Simulation summary

## p(2×1)-O/Mo(110) (0.5 ML, threefold hollow), surface Mo atom (bonded to O and 10 Mo, and to O of the adsorbate; 1.1 Å below the adsorbate-free surface's top heavy atom; one of 2 alike) beside intact adsorbed hexafluoroacetylacetone (enol), surface concentration Γ = 0.89 nm⁻²
r2SCAN ΔSCF on r2SCAN+rVV10 geometries results
remark: its lab check passed, but had no case like this; at best metastable, as a reacted form is lower
Mo 3d5/2 binding energy (referenced to the Fermi level, calibrated to one measured line): 228.16 eV
Mo 3d5/2 CLS relative to the substrate component: 0.26 eV
initial-state term of ΔE_B(Mo 3d5/2) relative to the substrate line: 0.42 eV
Mo 3d5/2 core-level shift from the substrate line (final-state part only): -0.16 eV